AgCrP$_{2}$S$_{6}$ (P2/c, No. 13), two-dimensional structure, 2 layers thick
functional: rVV10
remark: not the ground state; doubtful
hole mass (harmonic mean over directions): 1.403 m_e

CuZnAs (P6$_{3}$mc, No. 186), (11$\bar{2}$0) facet, 6.2 Å thick
functional: DFT-PBEsol
surface energy: 0.67 J/m²

InSiTe3 (P-31m), Nb substituting for In, 1 in 6
functional: DFT (LDA)
calculated gap between filled and empty levels: 0.000 eV

SrMg$_{3}$C$_{8}$ (Cm, No. 8)
functional: RPA@r2SCAN
remark: doubtful: the cell and its end members may not have kept one structure
energy of mixing from MgC2 and SrC2 in the C2/m structure: 60.42 meV/atom

TiNb$_{2}$Sn (P4$_{2}$/mmc, No. 131)
functional: DFT-HSE06
remark: doubtful: the average over energy may be far from the value at the Fermi level itself, and can even change the other way
density of states within about 0.4 eV of the Fermi level: 0.914 states/eV per atom

Al$_{2}$GeS (I$\bar{4}$2d, No. 122)
functional: PET-OMat-S (machine-learned potential)
remark: without LO-TO splitting
top optical phonon: 382 cm⁻¹

IrPtCuAl (F-43m), neutral Pt vacancy, 32-atom cell
functional: LAK
density of states within about 0.4 eV of the Fermi level: 0.424 states/eV per atom

Ti$_{5}$VIr$_{6}$ (Immm, No. 71)
functional: PET-OMat-S (machine-learned potential)
remark: without LO-TO splitting
top optical phonon: 317 cm⁻¹

NiZnAs (P4/nmm, No. 129), (001) facet, 16.6 Å thick
functional: DFT-HSE06
work function: 4.49 eV

K$_{2}$Rb$_{2}$CdP$_{2}$ (R3m, No. 160)
functional: PBEsol+D3(BJ)
mean electron mass: 0.27 electron masses

CsNa$_{2}$F$_{3}$ (Immm, No. 71), (010) facet, 4.6 Å thick
functional: DFT-r2SCAN
surface energy: 0.32 J/m²

Ga$_{4}$PBiSb$_{2}$ (P$\bar{4}$2m, No. 111)
functional: DFT-r2SCAN
calculated band gap: 0.00 eV

Mg$_{2}$GeSiO$_{6}$ (P2$_{1}$/c, No. 14), (010) facet, 5.0 Å thick
functional: PBEsol+D3(BJ)
electron affinity: 3.15 eV

Cd5SSeTe3 (Cm, No. 8)
functional: DFT-r2SCAN
volume: 31.7 Å³ per atom

Ca$_{2}$WO$_{5}$ (C2, No. 5), (001) facet, 5.4 Å thick
functional: DFT-HSE06
calculated smallest direct gap: 5.199 eV

cubic HfV$_{2}$O$_{7}$ (Pa$\bar{3}$, No. 205)
functional: DFT-HSE06
energy of formation: -2.83 eV per atom

InGa$_{2}$Al$_{2}$P$_{5}$ (I$\bar{4}$m2, No. 119), neutral Cu interstitial defect, pure-element reservoirs, 30-atom supercell
functional: r2SCAN+SOC
remark: doubtful: it includes the strain energy of another functional's geometry
defect formation energy: 2.17 eV

Ni$_{2}$AuCu (P4mm, No. 99), (110) facet, 3.8 Å thick
functional: PBEsol+DMFT
largest lasting moment of a d shell in the paramagnet: 0.653 μB
largest instantaneous moment of a d shell: 1.032 μB
mass enhancement of the quasiparticles: 4.785

Co$_{4}$Pt$_{3}$Pd$_{2}$Ni (P4/mmm, No. 123)
functional: MACE-MPA-0 (machine-learned potential)
shear modulus (Hill average): 92.31 GPa
Young's modulus (Hill average): 240.7 GPa
elastic constant C11: 360.1 GPa
elastic constant C12: 98.17 GPa
elastic constant C13: 167.3 GPa
elastic constant C33: 258.6 GPa

La$_{3}$TiPd$_{12}$ (P4/mmm, No. 123), neutral vacancy on the Pd sublattice (site 1 of 5), periodic cell with 32 atoms
functional: DFT-PBEsol
density of states within about 0.4 eV of the Fermi level: 0.299 states/eV per atom

ScInO$_{3}$ (R$\bar{3}$, No. 148)
functional: DFT-r2SCAN
lattice constant a: 5.476 Å
lattice constant c: 15.19 Å

CaNiPN (P4/nmm, No. 129), (100) facet, 10.9 Å thick
functional: WC
density of states within about 0.2 eV of the Fermi level: 0.375 states/eV per atom

Y3Pd3Ag2 (P63/mcm)
functional: DFT-HSE06
density of states within about 0.4 eV of the Fermi level: 0.504 states/eV per atom

Ba4Na4SeS3F4 (I4mm)
functional: DFT-r2SCAN
calculated band gap: 3.78 eV

Pd$_{2}$Cu$_{3}$ (C2/m, No. 12), neutral vacancy on the Cu sublattice (site 1 of 2), periodic cell with 30 atoms
functional: SG4
density of states within about 0.4 eV of the Fermi level: 0.495 states/eV per atom

HfTa$_{2}$Nb$_{2}$C$_{5}$ (C2/m, No. 12), neutral interstitial C, pure-element reservoirs, 30-atom supercell
functional: DFT-HSE06
remark: doubtful: it includes the strain energy of another functional's geometry
defect formation energy: 5.10 eV

NiAgIn$_{2}$ (Imm2, No. 44), (100) facet, 8.8 Å thick
functional: DFT (LDA)
work function: 4.33 eV

Sc3Pd2Al3Si (P-62m), (10-10) surface, 6.1 Å film
functional: r2SCAN+SOC
work function: 3.55 eV

GeSeTe (Pmm2), sheet, 5 layers
functional: HSE06+D3(BJ)
remark: doubtful
work function: 4.64 eV

TaMoSSe$_{3}$ (P3m1, No. 156), P-on-S substitution (next to 3 Mo), site fraction 1/6
functional: MACE-MPA-0 (machine-learned potential)
remark: doubtful: it includes the strain energy of another functional's geometry
substitution energy: 1.38 eV

SnGe$_{12}$Si$_{3}$ (Pm, No. 6), P-on-Ge substitution (site 9 of 12), site fraction 1/24
functional: DFT-PBEsol
substitution energy: 0.33 eV

Zn$_{3}$Ta$_{2}$O$_{8}$ (C2/c, No. 15)
functional: SevenNet-0 (machine-learned potential)
energy of formation: -2.24 eV per atom